First-principles data

Formula & Case & Functional & Remark & Result \\
\hline
unsupported 8-cation-layer (101) slab cleaved from ferroelectric o-HfO$_{2}$ (Pca21) & polarization along c, per 36 Å² cell: 1 H$_{2}$O on each side, 1 H⁺ removed from the positive side and added to the negative side & one-shot HSE06 on r²SCAN+rVV10 orbitals and geometries & this method missed its lab check; sensitive to the arrangement of H; the k-mesh can miss a band edge & ionisation energy from the bulk band edge (polarisation's positive face) 7.12 eV; IE from the bulk valence band edge (P⁻ face) 7.38 eV \\
a free-standing (101) film of 5 cation layers cut from tetragonal (P42/nmc) ZrO2 & indexed on a 3.6 × 3.6 × 5.2 Å cell, with 1 × (O added as a peroxide) on each face per 45 Å² cell & one-shot HSE06 on r²SCAN+rVV10 orbitals and geometries & this method missed its lab check; the k-mesh can miss a band edge & ionization energy from the bulk VBM averaged over both surfaces 8.91 eV \\
free-standing (100) film of 6 cation layers cut from body-centred tetragonal (P42/mnm) GaN & 2×1 slab with HF adsorbed on both sides, 2 per 35 Å² on each, indexed to a 5.5 × 5.5 × 3.2 Å cell & one-shot HSE06 on r²SCAN+rVV10 orbitals and geometries & this method missed its lab check; sensitive to the arrangement of H; the k-mesh can miss a band edge & ionization energy from the bulk VBM averaged over both surfaces 8.63 eV \\
isolated slab with 5 metal-atom layers built from bulk antipolar Pbca Hf$_{0.5}$Zr$_{0.5}$O$_{2}$ in the (010) orientation & pristine surface, alternating planes of hafnium and zirconium, indexed using lattice parameters 10.0, 5.2 and 5.1 Å & r²SCAN+rVV10 & the same calculation in HSE06 missed its lab check; the k-mesh can miss a band edge & bulk-based ionization potential (IP) of the surface with higher E$_{vac}$ 9.09 eV; bulk-referenced ionization potential on the side with the lower vacuum level 8.21 eV \\
(210) slab in vacuum with 5 cation layers cleaved from bulk rock-salt MgO (space group Fm-3m) & clean surface & one-shot HSE06 on r²SCAN+rVV10 orbitals and geometries & this method missed its lab check; the k-mesh can miss a band edge & ionization energy from the bulk VBM averaged over both surfaces 6.12 eV \\
a free-standing (100) film of 5 cation layers cut from rock salt (Fm-3m) ZnO & bare & HSE06 on r²SCAN+rVV10 geometries & not checked against measurements; the k-mesh can miss a band edge & VBM depth below the mean vacuum level of the two faces 5.84 eV; average electron affinity (EA) of the top and bottom surfaces 3.38 eV; computed band-gap energy (counting any surface states) 2.46 eV \\
freestanding (100)-oriented rutile TiO$_{2}$ (P42/mnm) film 6 cation layers thick & double-sided adsorption, 3 HCl per side per (2×2) cell of 54 Å² & r²SCAN+rVV10 & not checked against measurements; sensitive to the arrangement of H; the k-mesh can miss a band edge & IE (higher-E$_{vac}$ face) 8.02 eV; E$_{vac}$ − E$_{VBM}$ at the surface with the lower E$_{vac}$ 7.96 eV; electron affinity χ on the side with the higher vacuum level 5.93 eV; electron affinity of the surface with the lower vacuum level 5.87 eV; computed band-gap energy (counting any surface states) 2.09 eV \\